Calculated properties

Within DFT (r2SCAN), SrN in P-62m is found to have a net moment of 0.00 μB/atom. Mg2AlTaO6 in #146 was studied in hybrid DFT (HSE06), where its net moment equals 0.00 μB/atom. Within r²SCAN+rVV10, CaCrF5 in #15 is found to have a largest atomic moment of 2.35 μB, a magnetisation of 0.00 T and a lead of parallel spins over the best other order of -3 meV per magnetic atom. Li2CuAs in P63/mmc was studied in DFT (r2SCAN), where its energy of formation equals -0.59 eV/atom. TaOF3 in P21 was studied in hybrid DFT (HSE06), where its calculated least direct gap equals 6.14 eV. NaSe in #189 was studied in hybrid DFT (HSE06), where its energy of formation equals -0.92 eV/atom. As measured, NaSe (P-62m) has a formation enthalpy of -46.4 kcal/mol (298 K). Within r²SCAN+U+rVV10, Sr3Fe3O8 in #8 is found to have a largest atomic moment of 3.82 μB, a magnetisation of 0.27 T and a lead of parallel spins over the best other order of -144 meV per magnetic atom. Within DFT (r2SCAN), Lu3Pt4Si4 in #71 is found to have a density of 12.61 g/cm³, a cohesive energy of 6.10 eV/atom and a states at Fermi level of 0.272 per eV per atom. Tl2ZrBr6 in #128 was studied in rev-vdW-DF2, where its volume equals 32.0 Å³/atom. Within DFT (PBE), CaMnSi2O6 in C2/c is found to have a density of 3.44 g/cm³, an energy above competing phases of 32 meV/atom and a cohesive energy of 5.96 eV/atom. In experiments on it, the density is 3.6 g/cm³ (johannsenite). MgFeCl4 in #43 was studied in r²SCAN+U, where its density equals 2.86 g/cm³ and its energy above competing phases equals 27 meV/atom. BaNb6S8 in R-3 was studied in DFT (PBE), where its volume equals 20.8 Å³/atom.